Computed values

At the PBEsol+D3(BJ) level, a sheet of Sb2S3 in C2/m (2 layers) shows an EA of 4.8 eV.

At the HSE06@PBE level, the (10-10) face of LiMgP in P-62m, no. 189 (11.3 Å slab) shows an EA of 2.9 eV.